Simulation summary

single H2 molecule on freestanding graphene with a pore formed by removing two fused rings (ten carbons) and capping each of the 8 edge atoms with one H, at the transition state for permeation
functional: r²SCAN+rVV10
remark: within the noise
imaginary vibrational frequency along the pathway with the membrane atoms frozen: 93 cm^-1